Simulation summary

B2 VRu in Pm-3m by DFT-LDA -> density of states within about 0.2 eV of the Fermi level 1.556 states/eV per atom, mean Fermi velocity 3.157 10⁵ m/s
TaIrZn in Imm2, on the lattice of TaIrAu by HSE06 hybrid DFT -> density of states within about 0.2 eV of the Fermi level 0.524 states/eV per atom, mean Fermi velocity 4.699 10⁵ m/s
monoclinic Sc2Y2Se3S in Pm by HSE06 hybrid DFT -> density of states within about 0.2 eV of the Fermi level 0.117 states/eV per atom
TiCo2Ge in Fm-3m by r2SCAN meta-GGA -> density of states within about 0.2 eV of the Fermi level 0.206 states/eV per atom, mean Fermi velocity 4.332 10⁵ m/s, spin polarisation near the Fermi level 99.92 %, largest spin moment on one atom 1.187 μB
orthorhombic AlGa3As3N in Pmm2, on the lattice of Ga3AlP3N by OFR2 -> density of states within about 0.2 eV of the Fermi level 0.036 states/eV per atom
AuAg in P-3m1 by HSE06 hybrid DFT -> density of states within about 0.2 eV of the Fermi level 0.236 states/eV per atom, mean Fermi velocity 14.75 10⁵ m/s
monoclinic Nb5W in C2/m, on the lattice of WMo5 by HSE12s -> density of states within about 0.2 eV of the Fermi level 0.954 states/eV per atom
tetragonal NiRhTi2 in P4/mmm, on the lattice of Sc2RhNi by MS-PBEl -> density of states within about 0.2 eV of the Fermi level 1.474 states/eV per atom, mean Fermi velocity 2.507 10⁵ m/s
tetragonal NiCo2W in P4/mmm by r2SCAN+rVV10 (remark: doubtful: the average over energy may be far from the value at the Fermi level itself, and can even change the other way) -> density of states within about 0.2 eV of the Fermi level 0.485 states/eV per atom
C11b Cr2Al in I4/mmm, -2% uniaxial strain along [100] by SCAN -> density of states within about 0.2 eV of the Fermi level 0.711 states/eV per atom, mean Fermi velocity 3.306 10⁵ m/s, energy relative to the unstrained cell 5.233 meV/atom, uniaxial stress, positive in tension -6.852 GPa
NaCl-type boron monoarsenide by GGA-PBEsol -> density of states within about 0.2 eV of the Fermi level 0.386 states/eV per atom, mean Fermi velocity 12.34 10⁵ m/s, energy relative to the zinc blende structure 836.7 meV/atom
monoclinic WNbTa4 in C2/m, +1.6% biaxial strain in the (010) plane by MS0 -> density of states within about 0.2 eV of the Fermi level 1.135 states/eV per atom, energy relative to the unstrained cell 7.084 meV/atom, mean in-plane stress, positive in tension 4.193 GPa
hexagonal Al3Ti4 in P6/mmm, +1.5% shear strain between [1-100] and [0001] by r2SCAN meta-GGA -> density of states within about 0.2 eV of the Fermi level 0.534 states/eV per atom, energy relative to the unstrained cell 1.103 meV/atom, shear stress 1.452 GPa
monoclinic Zr2HfN in C2, +1% uniaxial strain along [100] by r2SCAN+SOC -> density of states within about 0.2 eV of the Fermi level 0.456 states/eV per atom, energy relative to the unstrained cell 1.021 meV/atom, uniaxial stress, positive in tension 1.786 GPa
tetragonal AgPt5Si in P4/mmm by r2SCAN meta-GGA -> density of states within about 0.2 eV of the Fermi level 0.693 states/eV per atom
cubic Cu4YMg in F-43m by HISS -> density of states within about 0.2 eV of the Fermi level 0.350 states/eV per atom
rhombohedral CrMo2VO6 in R3, at 4 GPa by r2SCAN+rVV10 -> density of states within about 0.2 eV of the Fermi level 0.425 states/eV per atom
orthorhombic NiCuAg8 in Cmmm, -3% biaxial strain in the (001) plane by GGA-PBEsol -> density of states within about 0.2 eV of the Fermi level 0.345 states/eV per atom, mean in-plane stress, positive in tension -5.045 GPa
hexagonal SnGe in P-6m2, +0.75% uniaxial strain along [0001] by GGA-PBEsol -> density of states within about 0.2 eV of the Fermi level 0.058 states/eV per atom, energy relative to the unstrained cell 0.556 meV/atom, uniaxial stress, positive in tension 0.812 GPa
tetragonal BaTeSe2 in P4mm, -1% biaxial strain in the (001) plane by LAK (remark: doubtful: the k-points may have missed a band edge, or a crossing of bands) -> density of states within about 0.2 eV of the Fermi level 0.009 states/eV per atom
orthorhombic GaTi3C in Cmcm by r2SCAN meta-GGA -> density of states within about 0.2 eV of the Fermi level 0.617 states/eV per atom
rhombohedral Al3ZnHf2 in R-3m by DFT-LDA -> density of states within about 0.2 eV of the Fermi level 0.426 states/eV per atom
rhombohedral barium hexafluoroiridate(IV) (BaIrF6) in R-3m, -1.5% biaxial strain in the (11-20) plane by GGA-PBEsol -> density of states within about 0.2 eV of the Fermi level 0.912 states/eV per atom, spin polarisation near the Fermi level -97.84 %, largest spin moment on one atom 0.548 μB, energy relative to the unstrained cell 1.915 meV/atom, mean in-plane stress, positive in tension -1.593 GPa
Pt3CuAl2 in P3m1, +3.6% biaxial strain in the (0001) plane, other dimensions held by WC -> density of states within about 0.2 eV of the Fermi level 0.522 states/eV per atom, energy relative to the unstrained cell 38.84 meV/atom, mean in-plane stress, positive in tension 10.71 GPa